Ba1 Mn1 P2 Ru1 (I-4m2), (100) slab, 5.8 Å thick; GGA-PBEsol; average distance from each atom to its closest neighbor 2.452 Å; slab thickness between the outermost nuclei 4.052 Å; smallest interatomic separation 2.218 Å
Bi3 Se2 Te1 Y6 (C2/m); BEEF-vdW; density of states N(E) averaged over approximately E_F ± 0.4 eV 0.446 states/eV per atom
ordered Al0.5In0.5Bi2Se4 (P2/m); HSE06; calculated bandgap energy 0.00 eV
HfZn3Ga3 (R-3m); vdW-DF3-opt2; density of states N(E) averaged over approximately E_F ± 0.4 eV 0.293 states/eV per atom